Calculated properties

According to HSE06, a (110)-oriented surface of tetragonal BiSn₄Te₅ (I4/m) (14.1 Å thick layer) (remark: doubtful: it includes the strain energy of another functional's geometry) has a surface energy σ of 0.2 J m-2. At the r2SCAN+SOC level, a (112̄0)-oriented surface of rhombohedral In₅NAs₃Sb (R3m) (4.2 Å thick layer) (remark: doubtful: it includes the strain energy of another functional's geometry) shows a surface energy σ of 0.3 J m-2. At the PET-MAD-S 1.6 (machine-learned potential) level, the (001) surface of Pb2SnS3 (Immm) (18.6 Å film) shows a surface energy σ of 0.4 J m-2. According to PBEsol, a (110)-oriented surface of tetragonal CuAg₃ (P4/mmm) (8.0 Å thick layer) has a surface energy σ of 1.2 J m-2. According to HSE06, a (112̄0)-oriented surface of trigonal BiCuAuIn (P3m1) (6.5 Å thick layer) (remark: doubtful: it includes the strain energy of another functional's geometry) has a surface energy σ of 0.7 J m-2. At the PET-OMat-S (machine-learned potential) level, a (112̄0)-oriented surface of rhombohedral NiRhBa₂ (R3m) (8.5 Å thick layer) shows a surface energy σ of 0.5 J m-2. According to PBEsol, a (101̄0)-oriented surface of hexagonal Zn₆Nb₂Ti (P6/mmm) (12.6 Å thick layer) has a surface energy σ of 1.9 J m-2. At the optPBE-vdW level, a (100)-oriented surface of tetragonal ordered Cd₀.₂Zn₀.₈O (I4̄) (3.7 Å thick layer) (remark: doubtful: it includes the strain energy of another functional's geometry) shows a surface energy σ of 1.8 J m-2. According to PBEsol, a (010)-oriented surface of orthorhombic Pt₅Rh₆Ta (Cmmm) (17.4 Å thick layer) has a surface energy σ of 2.4 J m-2. According to HSE06, a (110)-oriented surface of tetragonal NiMo₄Ta₅ (P4/mmm) (4.5 Å thick layer) (remark: doubtful: it includes the strain energy of another functional's geometry) has a surface energy σ of 2.8 J m-2. According to PBEsol, a (100)-oriented surface of orthorhombic Al₂O₃ (Cmc2₁) (9.7 Å thick layer) has a surface energy σ of 1.7 J m-2. When Al2O3 (phase not stated) is measured, the mean surface energy is 0.9 J/m². According to PET-OMat-S (machine-learned potential), the (0001) surface of W3Te4 (R-3) (7.8 Å film) has a surface energy σ of 0.7 J m-2. According to r2SCAN+D3(BJ)-ATM, the (11-20) surface of YAlCO (R-3m) (6.9 Å film) has a surface energy σ of 2.0 J m-2. At the r2SCAN+SOC level, a (0001)-oriented surface of trigonal Zn₆RuCa₂ (P3̄m1) (11.6 Å thick layer) shows a surface energy σ of 0.9 J m-2. According to PBEsol+D3(BJ), the (001) surface of Ca3N2 (C2/m) (15.1 Å film) (remark: doubtful: it includes the strain energy of another functional's geometry) has a surface energy σ of 2.2 J m-2. At the PBEsol level, a (0001)-oriented surface of hexagonal In₃Ti₄ (P6₃/m) (11.8 Å thick layer) shows a surface energy σ of 1.4 J m-2. According to r2SCAN+SOC, a (112̄0)-oriented surface of trigonal InCuAgAu (P3m1) (6.0 Å thick layer) (remark: doubtful: it includes the strain energy of another functional's geometry) has a surface energy σ of 0.7 J m-2. At the PET-OMAD-S (machine-learned potential) level, a (110)-oriented surface of orthorhombic AuV₂S₄ (Imm2) (12.3 Å thick layer) shows a surface energy σ of 1.1 J m-2. At the vdW-DF2 level, the (10-10) surface of ScGaAl2O6 (P-3m1) (8.2 Å film) (remark: doubtful: it includes the strain energy of another functional's geometry) shows a surface energy σ of 1.2 J m-2. At the LDA level, a (110)-oriented surface of tetragonal ordered CoGa₀.₂Al₀.₈ (P4/mmm) (6.0 Å thick layer) (remark: doubtful: it includes the strain energy of another functional's geometry) shows a surface energy σ of 2.4 J m-2. At the PBEsol level, a (100)-oriented surface of tetragonal ZrHf₂C₃ (I4/mmm) (9.8 Å thick layer) shows a surface energy σ of 3.8 J m-2. At the PBEsol level, a (100)-oriented surface of tetragonal AlInSrTe₄ (P4/nbm) (8.2 Å thick layer) shows a surface energy σ of 0.2 J m-2. At the r²SCAN level, the (100) surface of Ga4AlP4As (I-4m2) (5.8 Å film) shows a surface energy σ of 0.9 J m-2. According to r²SCAN, a (101̄0)-oriented surface of rhombohedral Au₄MgCa₂Sr (R3̄m) (4.3 Å thick layer) has a surface energy σ of 0.7 J m-2.